Simulation summary

Pt6GaGe (I-42m), +0.8% biaxial strain in the (001) plane by PBEsol+SOC => density of states within about 0.2 eV of the Fermi level 0.563 states/eV per atom
tetragonal Ag2HgMg3 (P4/mmm) by HSE06 => density of states within about 0.2 eV of the Fermi level 0.258 states/eV per atom
trigonal Cu2CeLaSi2 (P-3m1) by r2SCAN+SOC => density of states within about 0.2 eV of the Fermi level 0.769 states/eV per atom, largest spin moment on one atom 0.754 μB, largest orbital moment on one atom, in size 0.192 μB
trigonal Ni2CoTa3Si3 (P3m1) by r²SCAN => density of states within about 0.2 eV of the Fermi level 0.550 states/eV per atom
tetragonal MnNb5 (P4/mmm), uniaxial strain ∥ [100]: +1% by TPSS => density of states within about 0.2 eV of the Fermi level 0.967 states/eV per atom
Fe4Ni2CdGa (P-4m2) by PBEsol => density of states within about 0.2 eV of the Fermi level 0.702 states/eV per atom, spin polarisation near the Fermi level -32.80 %, largest spin moment on one atom 2.670 μB
tetragonal Al3Ni3Co2 (P4/mmm) by PBEsol => density of states within about 0.2 eV of the Fermi level 1.009 states/eV per atom
NbWMo (C2/m), at 16 GPa by r²SCAN (remark: doubtful: the average over energy may be far from the value at the Fermi level itself, and can even change the other way) => density of states within about 0.2 eV of the Fermi level 0.445 states/eV per atom
monoclinic WSnSSe3 (Pm) by LAK => density of states within about 0.2 eV of the Fermi level 0.233 states/eV per atom
tetragonal ZnAg4Sc5 (P4/mmm), uniaxial strain ∥ [110]: -4.5% by LDA => density of states within about 0.2 eV of the Fermi level 0.950 states/eV per atom
Zr4GaSi (I422), at 1.5 GPa by HSE12 => density of states within about 0.2 eV of the Fermi level 0.523 states/eV per atom
rhombohedral Ni4LaSb2 (R-3m) by r²SCAN => density of states within about 0.2 eV of the Fermi level 0.691 states/eV per atom